Calculated properties

Calculations on Ca3AuSb (No. 11) with r2SCAN+rVV10 yield a net moment of 0.07 μB/atom.
With DFT (r2SCAN), we obtain for Y6NiIr5 (Cmmm) a plasma frequency of 4.14 eV, a rms Fermi velocity of 6.09 ×10⁵ m/s, a resistivity times mean free path of 19.0 ×10⁻¹⁶ Ω m², a lowest plasma frequency of 4.07 eV, a highest plasma frequency of 4.22 eV and a resistivity times mean free path along best axis of 17.7 ×10⁻¹⁶ Ω m².
With DFT (r2SCAN), we obtain for Ta2Ni9Ga (No. 123) a field gradient Vzz (Ta) of 1.68 ×10²¹ V/m², a field gradient's asymmetry (Ta) of 0.00, a quadrupole coupling size (Ta) of 129 MHz, a highest NQR line (Ta) of 27.5 MHz, a field gradient Vzz (Ga) of 0.17 ×10²¹ V/m² and a field gradient's asymmetry (Ga) of 0.00.
With DFT (r2SCAN), we obtain for barium tetragermanate (BaGe4O9) (No. 150) a mean Bader charge (Ba) of 1.71 e, a mean Bader charge (Ge) of 2.51 e and a mean Bader charge (O) of -1.31 e.